TiNb3Co4 (space group P4/mmm), -2% biaxial strain in the (001) plane by PBE → density of states within about 0.2 eV of the Fermi level 1.032 states/eV per atom, spin polarisation near the Fermi level 28.82 %, largest spin moment on one atom 1.260 μB, energy relative to the unstrained cell 9.179 meV/atom, mean in-plane stress, positive in tension -4.147 GPa
IrCoNiSi6 (space group I4mm, tetragonal) by r2SCAN → density of states within about 0.2 eV of the Fermi level 0.273 states/eV per atom
Pt3Se4S2 (space group R3, rhombohedral), +2% biaxial strain in the (0001) plane by MS2 (remark: doubtful) → density of states within about 0.2 eV of the Fermi level 0.128 states/eV per atom
AgCuAl3 (space group Cm), +2.4% uniaxial strain along [100] by PBEsol → density of states within about 0.2 eV of the Fermi level 0.327 states/eV per atom, energy relative to the unstrained cell 1.440 meV/atom, uniaxial stress, positive in tension 1.218 GPa